Simulation summary

| Formula | Space group | Case | Method | Remark | Result |
|---|---|---|---|---|---|
| free sheet of graphene | - | one impact of a neutral 15 eV Ar atom, incident along the normal, on a line that passes 1.10 Å from C at the top and 1.11 Å from C at the top, slab at 0 K, depths below the host's highest atom, negative above it | r²SCAN molecular dynamics | one trajectory, not a mean | kinetic energy (KE) of the substrate atoms at a simulation time of 86.9 fs 7.00 eV; kinetic energy (KE) of the substrate atoms at a simulation time of 128.4 fs 6.58 eV |
| uncovered (111) face of copper | - | C atom (bonded to H, 2 C and In; one of 3 alike) of intact adsorbed InCp, coverage 1.14 per nm² | PBEsol ΔSCF on r²SCAN+rVV10 geometries | its lab check passed, but had no case like this; a charge-transfer final state, so the main line may lie higher | C 1s core-level binding energy relative to E_F (calibrated against one experimental peak) 284.51 eV |
| trimethylsilylated α-cristobalite SiO2(101) (2.4 OSiMe3/nm², 2.4 OH/nm²) | - | Sn atom (in a molecule with no bond to the surface; bonded to 4 N) of intact adsorbed Sn(NMe2)4, coverage 0.61 per nm² | r²SCAN+rVV10 | one of several forms of this termination; at best metastable, as a reacted form is lower | minimum bond distance r_min(Sn–N) 2.03 angstrom; d_max(Sn–N) 2.08 angstrom; height h above the top non-H atom of the adsorbate-free slab 0.7 angstrom |
| gaseous Mn(tmeda)(C4H14NSi2)2 (C4H14NSi2 has SMILES C[SiH](C)[N-][SiH](C)C) | - | from the crystal with space group P21/c, 4 formula units per primitive cell | r²SCAN on an unrelaxed geometry taken from a crystal | - | relative energy of the S = 3/2 state with respect to the S = 5/2 state 170 kJ/mol; relative energy of the S = 1/2 state with respect to the S = 5/2 state 229 kJ/mol |
| NH2/NH-terminated β-Si3N4(0001) (6.0 NH2/nm², 6.0 NH/nm²) | - | etch step (*N)2(*NH)SiF + HF(g) + H2O(g) → (*N)2SiF2···*NH2 + H2O(g) (HF adding across the Si-N back bond (to *NH), with H2O as the proton's relay; biaxially strained by -2%), 1.44 nm² cell | transition-state theory on r²SCAN+rVV10 | this method missed its lab check on barriers; other bonds change too; the products lie above the transition state | log10 of the rate constant in s⁻¹ for reaction from the adsorbed state at 25 °C -9.3; log10 of the rate constant in s⁻¹ for reaction from the adsorbed state at 250 °C -0.1; log10 of the rate constant in s⁻¹ for reaction from the adsorbed state at 600 °C 4.8 |
| HfC | Fm-3m | B migration by the interstitial mechanism | DFT (r2SCAN) | not checked against measurements | migration barrier for 3D diffusion without ZPE correction 0.62 eV; zero-point-corrected energy barrier to three-dimensional migration 0.62 eV |
| monoclinic hafnia | - | Nb(Hf)-La(Hf) complex, charge +1, spin 1/2, about C1 symmetry, nucleus: Hf with 7 O at 2.02 to 2.50 Å, 2.5 Å from the atom with the most spin | hybrid DFT (HSE06) | - | Voronoi spin population of the atom -0.014 electrons; PAW-sphere s spin population of the atom -0.001 electrons; p contribution to the site's PAW-sphere spin magnetisation -0.001 electrons; N_d↑ − N_d↓ in the atom's PAW sphere -0.013 electrons |
| hexagonal Ti3SiC2 (titanium silicon carbide) | P6_3/mmc | vacancy-mediated Pd diffusion, on Si's site, paired with a vacancy of Si | optB86b-vdW on r²SCAN geometries | the same calculation in r2SCAN missed its lab check; diffusion in real samples may be far faster | E_a for diffusion, equilibrium c_v, vs. bulk Si 3.04 eV |
| amorphous indium gallium zinc oxide with an atomic ratio of In:Ga:Zn = 4:1:1 | - | O atom (of those within 4 Å) whose 1s level changes most at an O vacancy (charge +2) | r²SCAN with a full core hole | such values missed their lab check; a learned potential made the glass; some sites include a lasting rearrangement of the glass | 1σ spread in the O K-edge centroid shift across 31 sites 0.27 eV; shift of the intensity-weighted mean energy of the oxygen K-edge absorption from the same atom's defect-free value, averaged across the 5 sites where the absorber is bound to 2 In and 1 Ga -0.13 eV; per-atom defect-induced shift of the O K-edge centroid, averaged over the 4 O sites coordinated by 2 In, 1 Ga and 1 Zn -0.21 eV; centroid shift of the O K-edge X-ray absorption, same atom with versus without the defect, mean over 5 sites bonded to 3 In -0.14 eV; centroid shift of the O K-edge X-ray absorption, same atom with versus without the defect, mean over 6 sites bonded to 4 In -0.19 eV; per-atom defect-induced shift of the O K-edge centroid, averaged over the 4 O sites coordinated by 1 In, 1 Ga and 1 Zn 0.18 eV |
| non-crystalline Ga-Zn oxide of metal composition Ga:Zn = 1:5 | - | O atom (bonded to 4 Zn; 3.35 Å from the defect) at an O vacancy (charge +2; the missing O was bonded to 1 Ga and 2 Zn; nearest metals Ga at 1.8 Å, Zn at 2.1 Å, Zn at 2.5 Å, Zn at 3.2 Å and Zn at 3.6 Å) | DFT (r2SCAN) | such values missed their lab check; a learned potential made the glass | C_Q(¹⁷O) 2.49 MHz; EFG asymmetry parameter η 0.89 |
| 4H-silicon carbide | - | P(C)-Mg(Si) complex, 4H polytype, charge +1, spin 1, on the quasi-cubic site of C and the quasi-cubic site of Si, about Cs symmetry, nucleus: Si with 4 C at 1.85 to 1.88 Å, 1.85 Å from the atom with the most spin, mean of 2 alike, the lower in isotropic coupling's size of 2 such | hybrid DFT (HSE06) | - | Voronoi spin population of the atom -0.001 electrons; PAW-sphere s spin population of the atom -0.003 electrons; p contribution to the site's PAW-sphere spin magnetisation -0.008 electrons; N_d↑ − N_d↓ in the atom's PAW sphere 0.008 electrons |
| amorphous InGaZnO4 (cooled at 270 K/ps) | - | O atom (bonded to 2 Ga and 1 Zn; 2.90 Å from the defect) at an O vacancy with one H 2.1 Å away (charge -1; as H on metal; the missing O was bonded to 1 Ga and 3 Zn; the metals nearest to the vacant site are Ga at 1.7 Å, Zn at 1.8 Å, Zn at 2.0 Å, Zn at 2.6 Å and Zn at 2.7 Å) | HSE06 on r²SCAN geometries | such values missed their lab check; a learned potential made the glass; it may ionize in a larger cell; metals trap two of the electrons, and in HSE06 such forms are almost never as stable as charge +1; includes a lasting rearrangement of the glass | C_Q(¹⁷O) 5.15 MHz |
| MoS2, 6 layers, stacking sequence AbA/BcB/CaC/AbA/CaC/BcB | - | sites lettered from the bottom, anions in capitals | r²SCAN+rVV10 | not checked against measurements | Γ-point valence band edge referenced to the upper vacuum level -5.435 eV; layer 1 contribution to the VBM (layers counted from the bottom) 1 %; layer 2 contribution to the VBM (layers counted from the bottom) 8 %; layer 3 contribution to the VBM (layers counted from the bottom) 27 %; layer 4 contribution to the VBM (layers counted from the bottom) 41 %; layer 5 contribution to the VBM (layers counted from the bottom) 21 % |
| non-crystalline In-Zn oxide of metal composition In:Zn = 1:3 | - | O atom (bonded to 1 In and 3 Zn; 3.24 Å from the defect) at an O vacancy with one H 3.4 Å away (charge -1; as H on metal; the missing O was bonded to 4 Zn; the metals nearest to the vacant site are In at 1.8 Å, Zn at 1.9 Å, Zn at 1.9 Å, Zn at 2.7 Å and Zn at 3.1 Å) | HSE06 on r²SCAN geometries | such values missed their lab check; a learned potential made the glass; it may ionize in a larger cell; metals trap two of the electrons, and in HSE06 such forms are almost never as stable as charge +1 | C_Q(¹⁷O) 3.22 MHz |
| amorphous indium gallium zinc oxide with an atomic ratio of In:Ga:Zn = 1:1:2 | - | Zn atom (with a share of the trapped electrons; neighbours O at 1.91, 1.95 and 2.02 Å; nearest metal In at 2.60 Å; 2.06 Å from the defect) at an O vacancy with one H 3.1 Å away (charge -1; as H on metal; the missing O was bonded to 2 Ga and 1 Zn; the metals nearest to the vacant site are In at 1.8 Å, Zn at 2.1 Å, Ga at 2.7 Å, In at 3.0 Å and Ga at 3.1 Å) | HSE06 ΔSCF on r²SCAN geometries | not checked against measurements; a learned potential made the glass; it may ionize in a larger cell; metals trap two of the electrons, and in HSE06 such forms are almost never as stable as charge +1; without the cell's charged background, about 0.2 eV higher per unit of positive charge | Zn 2p core-level binding energy shift relative to the Zn average in the defect-free film -0.46 eV |
| monoclinic gallium(III) oxide | - | Zn(Ga)-Mg(Ga) complex, charge 0, spin 1, on the Ga site with 4 O at a mean 1.84 Å and the Ga site with 6 O at a mean 2.00 Å, about C1 symmetry, nucleus: Zn with 4 O at 1.86 to 2.01 Å, part of the defect, 1.98 Å from the atom with the most spin | hybrid DFT (HSE06) | the ground state is unsure | quadrupole coupling constant of ⁶⁷Zn -30.2 MHz; EFG asymmetry parameter η 0.25; Voronoi spin population of the atom 0.007 electrons; PAW-sphere s spin population of the atom -0.007 electrons; p contribution to the site's PAW-sphere spin magnetisation -0.011 electrons; N_d↑ − N_d↓ in the atom's PAW sphere 0.024 electrons |